First-principles data

N2H4* → NH2NH* + H* on Ru(10-15) with 1.2 2,3-dimethylbutadiene molecules per nm² preadsorbed, 1.69 nm² cell, dmbd: 2,3-dimethylbutadiene by harmonic transition-state theory on rev-vdW-DF2 (remark: this method missed its lab check on clean surfaces' barriers; any barrier to entering the layer is left out) → log10 of the probability of reaction per impinging gas molecule at 300 °C, provided the layer does not block it 0.0